## Rb2CaZn2Se4 (space group C2/m), neutral Ca vacancy, 36-atom cell
DFT (PBEsol) results
net spin magnetic moment per cell: 1.973 μ_B
largest local spin magnetic moment μ_spin: 0.218 μ_B

## monoclinic Al2 Ca1 O4 (space group P21/m), Ti(Ca), 1 out of 4
r²SCAN+D3(BJ)-ATM results
net spin magnetic moment per cell: 2 μ_B
largest local spin magnetic moment μ_spin: 1.526 μ_B

## triclinic Bi1 O4 Ta1 (space group P-1), Re(Ta) (site 1 of 2), 1 out of 4
vdW-DF-cx results
net spin magnetic moment per cell: 2 μ_B
largest local spin magnetic moment μ_spin: 1.225 μ_B

## MgMn5O8 (space group I-4m2), Re substituting for Mn (site 1 of 2), 1 in 10
DFT-LDA results
remark: not the ground state; doubtful: the moment doesn't fit the electron count, so bands are partly filled on this k-mesh
net spin magnetic moment per cell: 37.75 μ_B
largest local spin magnetic moment μ_spin: 4.469 μ_B